{"formula": "hexagonal VAu3", "sg": "P63/mmc", "case": "(0001) surface, slab thickness = 4.6 Å", "xc": "PBEsol+SOC", "remark": "not the ground state", "net magnetic moment μ [μB per atom]": 0.7}
{"formula": "BiSF", "sg": "Pnma", "case": "sheet, 3 layers", "xc": "rVV10", "electron effective mass m* [m0]": 0.36}
{"formula": "Hf3Si2", "sg": "P4/mbm", "case": "Ga substituting for Hf (4-fold site), 1 in 18", "xc": "AM05", "remark": "doubtful: it includes the strain energy of another functional's geometry", "substitution energy E_sub [eV]": 1.3}
{"formula": "NbSe2Br2", "sg": "C2/m", "case": "sheet, 1 layer", "xc": "DFT-LDA", "electron effective mass m* [m0]": 0.94}
{"formula": "CaSb", "sg": "P-62m", "case": "Cd substituting for Sb (site 2 of 2), 1 in 18", "xc": "r²SCAN", "lattice constant a [Å]": 8.366, "lattice parameter c [Å]": 6.505, "mean distance between the dopant and its 8 nearest neighbours [Å]": 3.289, "ΔV/V (per-atom volumes) [%]": 0.588}
{"formula": "tetragonal Ag2CdSiS4", "sg": "I-42m", "case": "(1 0 0) surface, slab thickness = 13.8 Å", "xc": "SCAN+rVV10", "remark": "doubtful: it includes the strain energy of another functional's geometry", "surface formation energy [J m-2]": 0.8}
{"formula": "triclinic Cd2CuP2O8", "sg": "P-1", "case": "(0 0 1) surface, slab thickness = 13.0 Å", "xc": "r²SCAN", "net magnetic moment μ [μB per atom]": 0.1}
{"formula": "Y2PtAg", "sg": "P4/mmm", "case": "(110) surface, 7.4 Å film", "xc": "r²SCAN", "average nearest-neighbor distance [Å]": 2.948, "distance between the top and bottom atomic planes of the slab [Å]": 4.995, "shortest interatomic distance [Å]": 2.815}
{"formula": "YGe2NbO8", "sg": "I-4m2", "case": "Bi substituting for Ge (site 1 of 2), 1 in 6", "xc": "GGA-PBEsol", "remark": "doubtful", "substitution energy E_sub [eV]": 4.3}
{"formula": "hexagonal Ti6SnSb2", "sg": "P-62m", "xc": "DFT-LDA", "remark": "doubtful: it includes the strain energy of another functional's geometry", "formation enthalpy [eV atom⁻¹]": -0.4}
{"formula": "monoclinic Pb4SSeTe2", "sg": "C2/m", "xc": "GGA-PBEsol", "bulk elastic modulus [GPa]": 50}
{"formula": "trigonal HfTa3C2As2", "sg": "P3m1", "case": "(11-20) surface, slab thickness = 6.6 Å", "xc": "r²SCAN", "average nearest-neighbor distance [Å]": 2.259, "distance between the top and bottom atomic planes of the slab [Å]": 5.781, "shortest interatomic distance [Å]": 2.102}
{"formula": "tetragonal TiMo7", "sg": "P4/mmm", "case": "V_Ti^0, 32 atoms/cell", "xc": "GGA-PBEsol", "density of electronic states g(E) within roughly 0.4 eV on either side of the Fermi level [states/eV per atom]": 0.677}
{"formula": "Sc2GeSe", "sg": "R-3m", "case": "neutral Se vacancy, 28-atom cell, from the pure elements", "xc": "PET-MAD-S 1.6 (machine-learned potential)", "E_f [eV]": 4.4}
{"formula": "cubic Ti6Ga2C", "sg": "Fm-3m", "case": "(1 1 1) surface, slab thickness = 4.7 Å", "xc": "PBEsol+SOC", "net magnetic moment μ [μB per atom]": 0.7}
{"formula": "In6TeS3Se2", "sg": "Cm", "case": "sheet, 1 layer", "xc": "r²SCAN+D3(BJ)", "harmonic mean of the directional hole effective masses [m0]": 0.291}